Calculated properties

According to r²SCAN, cinnabar-type HgSe (temperature: 600, carriers: electrons, doping: 19) has an AMSET electron mobility along the second-best axis at 600 K of 20 cm² V⁻¹ s⁻¹, a fraction of electron scattering due to polar phonons in the pure crystal at 600 K of 98 %, a polar optical phonon scattering rate of electrons in the pure crystal at 600 K of 176.1 per ps, an AMSET-calculated mobility at 600 K for an electron concentration of 10¹⁹ cm⁻³ of 25 cm² V⁻¹ s⁻¹, an electron conductivity σn at 600 K (10¹⁹ electrons/cm³, AMSET) of 40 S/cm and a peak n-type thermoelectric power factor S²σ at 600 K along the most favorable axis, from AMSET of 8.2 μW/(cm K²).

At the r²SCAN level, tetragonal SrLa2Se4 (No. 122) (temperature: 600, carriers: electrons, doping: 19) shows an AMSET electron mobility along the second-best axis at 600 K of 3 cm² V⁻¹ s⁻¹, a fraction of electron scattering due to polar phonons in the pure crystal at 600 K of 99 %, a polar optical phonon scattering rate of electrons in the pure crystal at 600 K of 343.1 per ps, an AMSET-calculated mobility at 600 K for an electron concentration of 10¹⁹ cm⁻³ of 3 cm² V⁻¹ s⁻¹, an electron conductivity σn at 600 K (10¹⁹ electrons/cm³, AMSET) of 5 S/cm and a peak n-type thermoelectric power factor S²σ at 600 K along the most favorable axis, from AMSET of 8.5 μW/(cm K²).